DFT results

LiAl₂AsS₂ (I4̄m2) by HSE06 hybrid DFT => calculated band gap 2.80 eV
LuIn₃O₆ (P1) by HSE06 hybrid DFT => calculated band gap 3.16 eV